First-principles data

With r2SCAN, we obtain for InPt2SnSr (P4/nmm) a mean Bader basin volume (Sr) of 19.3 Å³, a mean Bader basin volume (Pt) of 27.8 Å³, a mean Bader basin volume (In) of 20.9 Å³ and a mean Bader basin volume (Sn) of 20.6 Å³.
With r2SCAN+rVV10, we obtain for C15H13Cl4N3Zn (Imm2) a nearest neighbours (N–H) of 1.03 Å, a nearest neighbours (H–C) of 1.08 Å, a nearest neighbours (N–C) of 1.33 Å and a nearest neighbours (Zn–Cl) of 2.26 Å.
With r2SCAN+U+rVV10, we obtain for Cl5MnTl3 (I4/mcm) an electron mass (in the ab plane) of 0.77 m_e and an electron mass (along c) of 8.2 m_e.
With r2SCAN, we obtain for Co4Hf3Mg (R-3m) a unscreened plasma energy of free electrons of 3.92 eV, a least unscreened plasma energy over polarisations of 3.86 eV, a lowest plasmon of 17.69 eV, a sunlight absorbed by an opaque piece of 50 %, a daylight through a 10 nm film of 24 % and a width of hyperbolic range of 0.00 eV.
With r2SCAN, we obtain for Ni9Sb2Ta (P4/mmm) an electrons per atom (filled shells, Sb 5p) of 3.6 and a band centre from the Fermi level (filled shells, Sb 5p) of -5.39 eV.
With r2SCAN+U, we obtain for CrGaMn2O6 (P1) an elastic constant (C24) of -4.0 GPa, an elastic constant (C25) of -16.5 GPa, an elastic constant (C26) of 7.6 GPa, an elastic constant (C34) of 20.7 GPa, an elastic constant (C35) of -4.3 GPa and an elastic constant (C36) of 3.3 GPa.
With r2SCAN shifted to the HSE06 gap, we obtain for CdF6GaLi (P-31c) an onset of direct absorption at 1 per μm of 7.38 eV, a calculated onset above band gap of 0.52 eV, an onset of direct absorption at 10 per μm of 8.00 eV, a direct absorption at 589 nm of 0.00 per μm and an efficiency of an ideal solar cell 0.5 μm thick by direct absorption of 0.0 %.
With r2SCAN, we obtain for As4Cl3Nd5O12 (P2/c) a bulk over shear modulus of 1.90, a longitudinal sound speed of 4.75 km/s, a transverse sound speed of 2.64 km/s, a mean sound speed of 2.94 km/s, a Debye temperature of 345 K and a minimum lattice thermal conductivity of 0.87 W/(m K).
Calculations on GeRh2Sn (Pmmn) with r2SCAN yield a calculated band gap of 0.00 eV.
With r2SCAN, we obtain for S6SrY5 (C2/m) a volume of 21.9 Å³/atom.
Calculations on Zr2ICl5 (Amm2) with r2SCAN+rVV10 yield an electron mass (along c) of 1.2 m_e, an electron mass (along b) of 3.1 m_e and an electron mass (along a) of 10 m_e.
With r2SCAN, we obtain for Sc4CuS2 (Cmcm) a plasma frequency of 2.27 eV, a rms Fermi velocity of 2.97 ×10⁵ m/s, a resistivity times mean free path of 30.5 ×10⁻¹⁶ Ω m², a lowest plasma frequency of 1.70 eV, a highest plasma frequency of 3.10 eV and a resistivity times mean free path along best axis of 17.9 ×10⁻¹⁶ Ω m².